{"compound": "wurtzite InN", "space_group": "P63mc", "system": "-2.25% biaxial strain in the (0001) plane", "method": "GFN1-xTB (tight binding)", "lowest optical phonon at the zone centre (negative if imaginary) [cm⁻¹]": 67.98}
{"compound": "indium gallium phosphide In2GaP3", "space_group": "Imm2, No. 44", "system": "+1.5% uniaxial strain along [100]", "method": "MACE-MPA-0 (machine-learned potential)", "energy relative to the unstrained cell [meV/atom]": 1.428, "uniaxial stress, positive in tension [GPa]": 1.227}